Computed values

formula & symmetry & system & method & result \\
\hline
1T-TaS$_{2}$ & #164 & point defect I$_{\mathrm{S}}$, with 5.56% iodine & LAK & density of states within about 0.4 eV of the Fermi energy 0.287 states/eV per atom \\
triclinic Ga3 Zn7 & #2 & neutral point defect Vac$_{\mathrm{Zn}}$ (site 2 of 4), 30 atoms per supercell & r²SCAN & average outward displacement of the defect's nearest neighbors -0.099 Å; maximum host-atom displacement 0.239 Å \\